Simulation summary

Q: What does rev-vdW-DF2//r²SCAN+rVV10 give for the reaction Ti(NMe2)4 → Ti(NMe2)3* + NMe2* (Ti(NMe2)4 = tetrakis(dimethylamido)titanium) at a full inhibitor layer of bis(dimethylamino)dimethylsilane (bound by SiMe2(NMe2)2 → SiC6H17N2* + ½ H2; 1.9 per nm²), less one molecule per cell, on clean ruthenium (0001) surface (1.57 nm² cell) (remark: not checked against measurements; the inhibitors move aside, over an unknown barrier)?
A: The reaction energy from the separated reactants to the adsorbed products is -1.32 eV.

Q: What does RPBE//rev-vdW-DF2 give for the reaction Mo(CH3C(CH2)(CH3)N)((CH3)3CN)(N(CH3)2)2* → Mo((CH3)3CN)(N(CH3)2)2* + CH3C(CH2)(CH3)N* on Mo(110) (remark: this method puts whole depositions too far uphill)?
A: The reaction energy for separately adsorbed reactants and products is -2.29 eV.